DFT results

N diffusion along the coincidence interface of W(001) with TiN(001) (8:9 surface unit cells, twist angle 45°, in-plane strain in TiN of -0.2% and -0.2%) was studied in GGA-PBEsol (remark: the same calculation in r2SCAN missed its lab check; an idealized interface), where its barrier to interstitial diffusion of N along [010] equals 2.37 eV and its barrier to interstitial diffusion of N along [-100] equals 2.37 eV.
Within GGA-PBEsol, N diffusion in bulk hcp Ti (remark: the same calculation in r2SCAN missed its lab check) is found to have a migration barrier of interstitial N of 2.39 eV.
Within RPBE, N diffusion along the coherent interface of Rh(111) with Ru(0001) (1:1 interface supercell, azimuthal rotation 0°, misfit strain of -0.6% and -0.6% taken up by Ru) (remark: the same calculation in r2SCAN missed its lab check; an idealized interface) is found to have a barrier to interstitial diffusion of N along [-101] of 1.11 eV and a barrier to interstitial diffusion of N along [1-21] of 1.11 eV.
Within RPBE, N migration along the fcc Ir Σ11 (113)[1-10] symmetric tilt GB (remark: the same calculation in r2SCAN missed its lab check) is found to have a barrier to interstitial diffusion of N along [1-10] of 1.05 eV and a barrier to interstitial diffusion of N along [33-2] of 1.32 eV.